Simulation summary

Task: estimate the rev-vdW-DF2 result for the Rh_2 cluster on the clean wurtzite ZnO(10-10) surface (lowest-energy structure found, unreacted with the surface) (remark: the same calculation in r2SCAN+rVV10 missed its lab check; the intact adatom is only metastable; rests on an intact structure that is metastable against reacting with the surface).
Answer: energy released per atom when isolated adatoms aggregate into the cluster (positive if exothermic) 0.84 eV and adatom detachment energy (one atom, final state an isolated adatom) 1.68 eV